Simulation summary

| Formula | Symmetry | Case | Functional | Result |
|---|---|---|---|---|
| ordered Si$_{0.5}$Ge$_{0.5}$ | P6$_{3}$mc | (0001) biaxial strain, ε = -1.5% | GFN1-xTB (tight binding) | E$_{strain}$ 5.601 meV atom⁻¹; average in-plane stress (tensile positive) -2.658 GPa |
| Al2SeS | P-6m2 | +1.6% biaxial strain in the (0001) plane | PBE+D3(BJ) | E$_{strain}$ 4.288 meV atom⁻¹; average in-plane stress (tensile positive) 1.868 GPa |
| low quartz (SiO$_{2}$) | - | (11$\bar{2}$0) biaxial strain, ε = +3% | PBE | E$_{strain}$ 6.834 meV atom⁻¹; average in-plane stress (tensile positive) 3.192 GPa |
| Sc2AlN3 | I4/mmm | +1% uniaxial strain along [110] | SevenNet-0+D3(BJ) (machine-learned potential) | E$_{strain}$ 1.147 meV atom⁻¹; tension-positive uniaxial stress 3.514 GPa |
| ordered SrHf$_{0.5}$Ti$_{0.5}$O$_{3}$ | Amm2 | (001)-plane biaxial strain: +3%, cell clamped out of plane | PBEsol | E$_{strain}$ 25.93 meV atom⁻¹; average in-plane stress (tensile positive) 9.892 GPa |
| Mg2SO | P4/mmm | +1% biaxial strain in the (001) plane, other dimensions held | PBEsol | E$_{strain}$ 1.884 meV atom⁻¹; average in-plane stress (tensile positive) 2.299 GPa |
| Hf2TiN3 | I4/mmm | +4.5% shear strain between [110] and [001] | PET-OMat-S (machine-learned potential) | E$_{strain}$ 8.091 meV atom⁻¹; shearing stress 5.220 GPa |
| Ta$_{2}$NbAl$_{9}$ | Fmmm | +0.8% strain applied along the [001] axis | PET-OMat-S (machine-learned potential) | E$_{strain}$ 0.771 meV atom⁻¹; tension-positive uniaxial stress 1.975 GPa |
| BNbO$_{4}$ | I4$_{1}$/amd | +3% shear deformation between [110] and [001] | PET-MAD-S 1.6 (machine-learned potential) | E$_{strain}$ 3.784 meV atom⁻¹; shearing stress 4.553 GPa |
| Ta$_{2}$O$_{5}$ | Cmmm | +4.5% strain applied along the [001] axis | LDA | E$_{strain}$ 57.77 meV atom⁻¹; tension-positive uniaxial stress 29.09 GPa |
| ordered Cd$_{0.5}$Hg$_{0.5}$Te | P3m1 | (0001)-plane biaxial strain: +1.5%, cell clamped out of plane | Stillinger-Weber (force field) | E$_{strain}$ 4.627 meV atom⁻¹; average in-plane stress (tensile positive) 1.422 GPa |
| Hf$_{5}$CN$_{4}$ | R$\bar{3}$m | -1% strain applied along the [0001] axis | SevenNet-l3i5 (machine-learned potential) | E$_{strain}$ 1.062 meV atom⁻¹; tension-positive uniaxial stress -2.863 GPa |
| ordered Ge$_{0.75}$Si$_{0.25}$O$_{2}$ | Cmmm | (100) biaxial strain, ε = +1% | PET-OMat-S (machine-learned potential) | E$_{strain}$ 3.452 meV atom⁻¹; average in-plane stress (tensile positive) 5.770 GPa |
| Cu$_{2}$MnGaSe$_{4}$ | I$\bar{4}$ | (001) biaxial strain, ε = -0.8% | PET-OMat-S (machine-learned potential) | E$_{strain}$ 0.469 meV atom⁻¹; average in-plane stress (tensile positive) -0.418 GPa |
| ordered Ba$_{0.5}$Ca$_{0.5}$TiO$_{3}$ | P4/mmm | +5.4% shear deformation between [110] and [001] | CHGNet 0.3.0 (machine-learned potential) | E$_{strain}$ 7.637 meV atom⁻¹; shearing stress 3.804 GPa |
| CdZn$_{5}$S$_{5}$Se | P3m1 | (11$\bar{2}$0) biaxial strain, ε = +1% | MACE-MPA-0 (machine-learned potential) | E$_{strain}$ 1.534 meV atom⁻¹; average in-plane stress (tensile positive) 1.127 GPa |